triclinic cesium silver fluoride (CsAg3F6) (#1); DFT-r2SCAN; lattice parameter a: 6.076 Å; b lattice parameter: 6.093 Å; unit cell dimension c: 6.162 Å
tetragonal intermetallic HfNbZn2 (#123); DFT-r2SCAN; lattice parameter a: 4.141 Å; unit cell dimension c: 3.904 Å
OsTe2 (Pnnm); DFT-r2SCAN; lattice parameter a: 5.320 Å; b lattice parameter: 6.436 Å; unit cell dimension c: 4.072 Å; ρ: 10.61 g cm⁻³; mean nearest-neighbour distance: 2.642 Å; minimum interatomic distance: 2.642 Å
hexagonal intermetallic CoCu2 (#187); DFT-r2SCAN; lattice parameter a: 2.492 Å; unit cell dimension c: 12.62 Å; ρ: 9.103 g cm⁻³; mean nearest-neighbour distance: 2.492 Å; minimum interatomic distance: 2.492 Å